First-principles data

DFT-r2SCAN predicts that I substituting for Te (next to 3 Cu and 2 Ti) in a sheet of Cu2TiTe3 (8.33% I) has a DOS near EF (about ±0.4 eV) of 0.444 states/eV per atom.
AM05 predicts that a Ge_{Co} center in trigonal AlCo2Si2 (P-3m1) (on 1 of 12 sublattice sites) has a DOS near EF (about ±0.4 eV) of 0.249 states/eV per atom.
DFT (LDA) gives a neutral Ti interstitial in ScTi2VO6 (R3) (40-atom cell) a DOS near EF (about ±0.4 eV) of 0.473 states/eV per atom, a spin polarization near the Fermi level of -17.88 %, a net magnetic moment of the simulation cell (spin only) of 4.437 μB and a largest local spin magnetic moment μ_spin of 1.764 μB.
DFT-r2SCAN gives an In_{Pd}^{0} center (site 4 of 5) in tetragonal InPd12Sb3 (P4/mmm) (32-atom host supercell) a DOS near EF (about ±0.4 eV) of 0.506 states/eV per atom.
optPBE-vdW predicts that orthorhombic Ba3Si4Zn4 (Immm) has a DOS near EF (about ±0.4 eV) of 0.338 states/eV per atom.
vdW-DF3-opt2 gives a Pd_{Ru} center in cubic RuTa3 (Pm-3n) (on 1 of 8 sublattice sites) a DOS near EF (about ±0.4 eV) of 0.641 states/eV per atom.
DFT-PBEsol predicts that a Cu_{Ni} center (site 1 of 5) in tetragonal MnMoNi14 (P4/mmm) (on 1 of 28 sublattice sites) has a DOS near EF (about ±0.4 eV) of 1.388 states/eV per atom, a spin polarization near the Fermi level of -17.06 %, a net magnetic moment of the simulation cell (spin only) of 13.43 μB and a largest local spin magnetic moment μ_spin of 2.975 μB.
DFT-HSE06 predicts that a V_{Rh}^{0} center (site 3 of 3) in orthorhombic Rh5Sn (Cmmm) (36-atom host supercell) has a DOS near EF (about ±0.4 eV) of 0.765 states/eV per atom.
DFT-PBEsol gives monoclinic NbO4V (C2/m) a DOS near EF (about ±0.4 eV) of 0.480 states/eV per atom, a spin polarization near the Fermi level of 90.39 %, a VRH shear modulus G of 58.76 GPa, a Hill-averaged Young's modulus of 158.9 GPa, a largest local spin magnetic moment μ_spin of 1.369 μB and an isotropic Poisson ratio (VRH) of 0.353.
DFT (LDA) predicts that a Vac_{Br}^{0} center in orthorhombic Br2IV (Cmcm) (32-atom host supercell) has a DOS near EF (about ±0.4 eV) of 0.705 states/eV per atom, a spin polarization near the Fermi level of 78.89 %, a net magnetic moment of the simulation cell (spin only) of 16.3 μB and a largest local spin magnetic moment μ_spin of 2.127 μB.
DFT-PBEsol gives a neutral Mg-on-Cu antisite (site 1 of 4) in Mg3YCu8 (P1) (36-atom cell) a DOS near EF (about ±0.4 eV) of 0.447 states/eV per atom.
DFT-r2SCAN predicts that a Ga_{Co} center in rhombohedral Co2Cu5 (R-3m) (doped with 12.5% gallium) has a DOS near EF (about ±0.4 eV) of 0.496 states/eV per atom, a spin polarization near the Fermi level of -43.51 %, a net magnetic moment of the simulation cell (spin only) of 12.08 μB and a largest local spin magnetic moment μ_spin of 1.912 μB.
DFT-HSE06 gives orthorhombic La4PbPt3 (Pmm2) a DOS near EF (about ±0.4 eV) of 0.549 states/eV per atom.
mBEEF gives a neutral Pd vacancy (site 3 of 5) in LaY3Pd12 (P4/mmm) (32-atom cell) a DOS near EF (about ±0.4 eV) of 0.458 states/eV per atom.
DFT-r2SCAN gives Cr substituting for Mo in Ti2MoSi2 (P4/mbm) (1 in 6) a DOS near EF (about ±0.4 eV) of 0.471 states/eV per atom.
optB88-vdW predicts that rocksalt hafnium monocarbide (Fm-3m) has a DOS near EF (about ±0.4 eV) of 0.140 states/eV per atom.